Calculated properties

Within r2SCAN meta-GGA, LaRh$_{6}$Si$_{4}$ in P-6m2 is found to have a mean interband ε2 from 800 to 2500 nm of 27.
Within r2SCAN meta-GGA, NbMoAl$_{6}$ in P4/mmm is found to have a plasma frequency of 1.69 eV, a rms Fermi velocity of 4.13 ×10⁵ m/s, a resistivity times mean free path of 76.5 ×10⁻¹⁶ Ω m², a lowest plasma frequency of 1.48 eV, a highest plasma frequency of 2.05 eV and a resistivity times mean free path along best axis of 57.2 ×10⁻¹⁶ Ω m².
Within r2SCAN+rVV10, C$_{10}$H$_{10}$BrNO$_{3}$S in P-1 is found to have a volume of 10.4 Å³/atom.
Within r2SCAN+rVV10 shifted to the HSE06 gap, HgIn2TeS3 in P1 is found to have a refractive index at 589 nm (at 40° from a) of 2.93, a refractive index at 589 nm (at 55° from c) of 3.00 and a refractive index at 589 nm (at 45° from c) of 3.06.
Within r2SCAN meta-GGA, Ni6CuGa5 in Cmmm is found to have a plasma frequency of 6.10 eV, a rms Fermi velocity of 5.88 ×10⁵ m/s, a resistivity times mean free path of 8.05 ×10⁻¹⁶ Ω m², a lowest plasma frequency of 5.79 eV, a highest plasma frequency of 6.57 eV and a resistivity times mean free path along best axis of 7.66 ×10⁻¹⁶ Ω m².
YIrIn$_{4}$ in Cmcm was studied in r2SCAN meta-GGA, where its states at the Fermi level per eV per atom of its element (Y 4d) equals 0.44, its states at the Fermi level per eV per atom of its element (Ir 5d) equals 0.38, its states at the Fermi level per eV per atom of its element (In 5s) equals 0.042 and its states at the Fermi level per eV per atom of its element (In 5p) equals 0.24.
Within r2SCAN meta-GGA, ScCoNiB$_{2}$ in I-4m2 is found to have a mean Bader charge (Sc) of 1.67 e, a mean Bader charge (Co) of -0.18 e, a mean Bader charge (Ni) of -0.27 e and a mean Bader charge (B) of -0.61 e.
Within r2SCAN meta-GGA, CaMg$_{9}$Zn$_{2}$ in I4$_{1}$/amd is found to have an electrons per atom (filled shells, Zn 3d) of 10 and a band centre from the Fermi level (filled shells, Zn 3d) of -7.49 eV.
Within r2SCAN meta-GGA, RbZnRhF$_{6}$ in Imma is found to have an electron density of states mass of 5.0 m_e, an effective density of conduction states at 300 K of 2.8e+20 per cm³, a distance to the next conduction band of 0.78 eV, a hole mass of 5.6 m_e, a hole density of states mass of 9.8 m_e and an effective density of valence states at 300 K of 7.7e+20 per cm³.
Within r2SCAN+rVV10, Cs$_{2}$RbAcCl$_{6}$ in C2/m is found to have a theoretical least direct gap of 5.76 eV and a theoretical band gap with spin-orbit coupling of 5.64 eV.
Within r2SCAN meta-GGA, VPd$_{15}$Zn$_{4}$ in P4/mmm is found to have a nearest neighbours (Pd–Pd) of 2.71 Å, a nearest neighbours (V–Pd) of 2.71 Å and a nearest neighbours (Pd–Zn) of 2.72 Å.
Within r2SCAN meta-GGA, SnTa3(PO4)6 in R3 is found to have a shear modulus of 43.6 GPa, a Young's modulus of 108 GPa, a Poisson ratio of 0.24, a density of 4.22 g/cm³, a hydrostatic bulk modulus of 64.8 GPa and a universal anisotropy index of 1.8.